{"formula": "SrNiSi3", "sg": "I4mm", "xc": "r²SCAN", "mean Sr Bader volume [Å3]": 16.5, "mean Ni Bader volume [Å3]": 15.6, "mean Si Bader volume [Å3]": 17.7}